Computed values

InGaBAs₃ in P3m1, No. 156, neutral gallium on the indium site (Ga_In), vs. pure elements, 24 atoms/cell | r²SCAN | E_form -0.58 eV
WMoSe₂Te₂ in P6̄m2, No. 187 | HSE06@PBE | theoretical largest energy gap near the Fermi level 0.841 eV | theoretical occupied-unoccupied gap 0.841 eV